{"formula": "Pd8Ga6SnGe", "sg": "R3", "xc": "BEEF-vdW", "V/N [A^3/atom]": 16.2}
{"formula": "tetragonal calcium titanate", "sg": "I4/mcm, No. 140", "case": "uniaxial strain ε = -0.75% along [110]", "xc": "SOGGA11", "strain energy per atom [meV/atom]": 0.688, "uniaxial stress (tension positive) [GPa]": -1.918}
{"formula": "Ru3CoAl4", "sg": "I4/mmm, No. 139", "case": "+0.5% (110) biaxial strain", "xc": "r²SCAN", "density of states N(E) averaged over approximately E_F ± 0.2 eV [states/eV per atom]": 0.607, "strain energy per atom [meV/atom]": 0.714, "average in-plane stress (tensile positive) [GPa]": 1.915}
{"formula": "ScTlSe2", "sg": "R-3m, No. 166", "xc": "r²SCAN", "elastic stiffness c33 [GPa]": 87.69, "elastic stiffness c44 [GPa]": 29.27, "Poisson's ratio ν_H in the Hill approximation": 0.255, "longitudinal sound velocity v_l (polycrystalline) [km s⁻¹]": 3.647, "polycrystalline shear wave velocity [km s⁻¹]": 2.091, "Debye characteristic temperature from elastic data [K]": 232.9}
{"formula": "Rb2MgPo2", "sg": "Ibam", "xc": "r²SCAN", "calculated band gap [eV]": 1.95}
{"formula": "CaLaAuSSe2", "sg": "Cmcm, No. 63", "case": "under an applied pressure of 2 GPa", "xc": "HSE", "calculated E_g^dir [eV]": 1.954}
{"formula": "InSc3N4", "sg": "R3m, No. 160", "case": "+3.6% (0001) biaxial strain", "xc": "SevenNet-l3i5 (machine-learned potential)", "strain energy per atom [meV/atom]": 27.47, "average in-plane stress (tensile positive) [GPa]": 7.770}
{"formula": "Hf2CrMn", "sg": "Fm-3m", "xc": "HSE", "remark": "without LO-TO splitting", "maximum zone-center phonon frequency (no LO-TO splitting) [1/cm]": 221}